Simulation summary

monoclinic HfSnS₄ (C2/m, no. 12), two-dimensional crystal, layer count 2 | PBE+D3(BJ) | ⟨dNN⟩: 2.549 Å | thickness between the outermost atoms: 8.789 Å | mean interlayer spacing ⟨d⟩: 5.845 Å
monoclinic YSc₂Al₂N₅ (C2/m, no. 12), (100) surface, film thickness 13.8 Å | PBE | ⟨dNN⟩: 2.040 Å | distance between the top and bottom atomic planes of the slab: 12.56 Å | shortest interatomic distance d_min: 1.826 Å
tetragonal Sr₂TiNbO₆ (I4/m, no. 87), (100) surface, film thickness 5.6 Å | PBE | ⟨dNN⟩: 1.997 Å | distance between the top and bottom atomic planes of the slab: 5.125 Å | shortest interatomic distance d_min: 1.758 Å
PbAs2O6 (P-31m), (11-20) surface, 5.0 Å film | PBE | ⟨dNN⟩: 1.829 Å | distance between the top and bottom atomic planes of the slab: 3.975 Å | shortest interatomic distance d_min: 1.689 Å
trigonal ordered LiCl₀.₅Br₀.₅ (P3m1, no. 156), (112̄0) surface, film thickness 8.0 Å | PBEsol (remark: doubtful) | ⟨dNN⟩: 2.335 Å | shortest interatomic distance d_min: 2.258 Å
rhombohedral GeBi₂Te₄ (R3m, no. 160), two-dimensional crystal, layer count 2 | rVV10 | ⟨dNN⟩: 3.070 Å | thickness between the outermost atoms: 25.69 Å | mean interlayer spacing ⟨d⟩: 14.26 Å
InBP2 (P3m1), (11-20) surface, 3.6 Å film | PBEsol | ⟨dNN⟩: 2.029 Å | distance between the top and bottom atomic planes of the slab: 2.638 Å | shortest interatomic distance d_min: 1.870 Å
YB12 (Fm-3m), (001) surface, 11.2 Å film | PBEsol | ⟨dNN⟩: 1.761 Å | distance between the top and bottom atomic planes of the slab: 9.733 Å | shortest interatomic distance d_min: 1.649 Å
trigonal Hf₂CrN₃ (P3̄m1, no. 164), (101̄0) surface, film thickness 8.2 Å | PBE | ⟨dNN⟩: 2.053 Å | distance between the top and bottom atomic planes of the slab: 7.041 Å | shortest interatomic distance d_min: 1.835 Å
Zn, (101̄0) thin film, ~12 Å thick, outermost Zn replaced by Ga | PBE | ⟨dNN⟩: 2.656 Å | substituent–host NN distance in the slab: 2.883 Å
orthorhombic LaSn₂ (Cmmm, no. 65), (100) surface, film thickness 6.8 Å | PBEsol | ⟨dNN⟩: 3.217 Å | distance between the top and bottom atomic planes of the slab: 4.892 Å | shortest interatomic distance d_min: 3.175 Å
ordered Hf₀.₅Zr₀.₅, (112̄0) thin film, ~10 Å thick, outermost Hf replaced by Al | PBE | ⟨dNN⟩: 3.004 Å | thickness between the outermost atoms: 7.708 Å | substituent–host NN distance in the slab: 2.949 Å